DFT-r2SCAN run on NbWTi2O8 (space group Immm), (001) surface, 3.4 Å film finished: work function = 4.89 eV
HSE03 run on wolframite-type scandium tantalate, (001) face, slab thickness = 7.6 Å finished: electron affinity = 3.11 eV
DFT-PBE run on Ga7AsP3Sb3 (space group R3) finished: density = 4.887 g/cm³, mean distance to the nearest neighbour = 2.462 Å, lattice constant a = 10.91 Å, lattice constant c = 10.10 Å, mean distance from As to its 4 nearest neighbours = 2.497 Å, mean distance from P to its 4 nearest neighbours = 2.419 Å
DFT-PBEsol run on NbTi3O8 (space group Pmm2), neutral O vacancy (site 5 of 6), 24-atom cell finished: density of states within about 0.4 eV of the Fermi level = 0.433 states/eV per atom